DFT results

Within r²SCAN ΔSCF on r²SCAN+rVV10 geometries, a C atom (in C4H9O; bonded to 2 H, O and C) of reacted butanal (turned into C4H9O (with H from the slab, on Si)) on Si(100)-(2×1), with one H on each dimer atom (coverage 0.85 per nm²) (remark: not checked against measurements; other products may be lower) is found to have a core-level C 1s binding-energy shift (relative to C bonded to H, O and C in gaseous butanal) of -2.94 eV, an initial-state part of the C 1s shift (relative to C bonded to H, O and C in gaseous butanal) of -0.78 eV and a final-state (screening) part of the C 1s shift (relative to C bonded to H, O and C in gaseous butanal) of -2.16 eV.

Within HSE06 ΔSCF on r²SCAN+rVV10 geometries, a C atom (in a molecule with no bond to the surface; bonded to 2 H, N and C; one of 2 alike) of intact adsorbed SiMe3(NEt2) on SiO₂(101) (α-cristobalite, single SiOH: 4.9 nm⁻²) (surface concentration Γ = 0.61 nm⁻²) (remark: not checked against measurements) is found to have a core-level C 1s binding-energy shift (relative to C bonded to 2 H, N and C in gaseous SiMe3(NEt2)) of -0.01 eV.

A C atom (bonded to H and 2 C, and to Si and Co of the surface) of intact adsorbed MgCp2 on (111)-oriented CoSi₂ with a bare surface ending in the atomic planes Si, Co, Si (surface concentration Γ = 0.91 nm⁻²) was studied in r²SCAN ΔSCF on r²SCAN+rVV10 geometries (remark: not checked against measurements; partly dissociated, with a bond stretched by over 18%), where its core-level C 1s binding-energy shift (relative to C bonded to H, 2 C and Mg in gaseous MgCp2, after adding the adsorbate-free surface's work function) equals -0.14 eV, its initial-state part of the C 1s shift (relative to C bonded to H, 2 C and Mg in gaseous MgCp2, after adding the adsorbate-free surface's work function) equals 2.52 eV and its final-state (screening) part of the C 1s shift (relative to C bonded to H, 2 C and Mg in gaseous MgCp2, after adding the adsorbate-free surface's work function) equals -2.66 eV.

Within r²SCAN ΔSCF on r²SCAN+rVV10 geometries, a C atom (bonded to 3 H and C; C-C 1.52 Å; one of 3 alike) of intact adsorbed W(NtBu)2(NMe2)2 on pristine (0001) facet of α-phase Al₂O₃ (surface concentration Γ = 0.73 nm⁻²) (remark: not checked against measurements) is found to have a core-level C 1s binding-energy shift (relative to C bonded to 3 H and C in gaseous W(NtBu)2(NMe2)2) of 0.30 eV, an initial-state part of the C 1s shift (relative to C bonded to 3 H and C in gaseous W(NtBu)2(NMe2)2) of 1.02 eV and a final-state (screening) part of the C 1s shift (relative to C bonded to 3 H and C in gaseous W(NtBu)2(NMe2)2) of -0.72 eV.

Within r²SCAN ΔSCF on r²SCAN+rVV10 geometries, a C atom (in C5H9O2; bonded to 3 H and C; one of 3 alike) of reacted tBuCOOH (split into C5H9O2 (on Zr) and H (on O)) on hydroxylated monoclinic ZrO2(-111), with 4.5 bridging OH per nm² (coverage 0.75 per nm²) (remark: not checked against measurements; other products may be lower) is found to have a core-level C 1s binding-energy shift (relative to C bonded to 3 H and C in gaseous tBuCOOH) of -0.91 eV, an initial-state part of the C 1s shift (relative to C bonded to 3 H and C in gaseous tBuCOOH) of -0.04 eV and a final-state (screening) part of the C 1s shift (relative to C bonded to 3 H and C in gaseous tBuCOOH) of -0.87 eV.

A C atom (in C6H18HfN3; bonded to 3 H and N; one of 6 alike) of the adsorbed product of the step O-H* + Hf(NMe2)4 → O-Hf(NMe2)3* + HNMe2 on (2×1)-reconstructed Ge(100) surface with one Ge–OH and one Ge–H per dimer, all Ge–OH on the same side of the row (surface concentration Γ = 0.78 nm⁻²) was studied in r²SCAN ΔSCF on r²SCAN+rVV10 geometries (remark: not checked against measurements; the product may have lower forms), where its C 1s XPS peak shift in binding energy, with C bonded to 3 H and one N in vapor-phase Hf(NMe2)4 set to zero equals -0.72 eV, its initial-state component of the C 1s XPS chemical shift with respect to C bonded to 3 H and N in gaseous tetrakis(dimethylamido)hafnium equals 0.37 eV and its screening contribution ΔE_scr to the C 1s XPS shift from C with 3 H and one N as nearest neighbours in Hf(NMe2)4 vapour equals -1.09 eV.

A C atom (bonded to 2 H, C and Ru; one of 2 alike) of intact adsorbed tricarbonyl(2,3-dimethylbutadiene)ruthenium on clean TiN(100) surface (surface concentration Γ = 0.86 nm⁻²) was studied in r²SCAN ΔSCF on r²SCAN+rVV10 geometries (remark: not checked against measurements; the hole is probably overscreened in this small cell; a charge-transfer final state, so the main line may lie higher), where its core-level C 1s binding-energy shift (relative to C bonded to 2 H, C and Ru in gaseous Ru(dmbd)(CO)3, after adding the adsorbate-free surface's work function) equals -2.71 eV and its final-state (screening) part of the C 1s shift (relative to C bonded to 2 H, C and Ru in gaseous Ru(dmbd)(CO)3, after adding the adsorbate-free surface's work function) equals -1.79 eV.

A C atom (bonded to 3 H and C; one of 3 alike) of intact adsorbed GaEt3 on clean Cu(111) (surface concentration Γ = 1.14 nm⁻²) was studied in RPBE ΔSCF on r²SCAN+rVV10 geometries (remark: not checked against measurements), where its ΔBE (C 1s, adsorbate-free surface WF added) vs. C bonded to 3 H and C in TEGa gas equals -1.67 eV.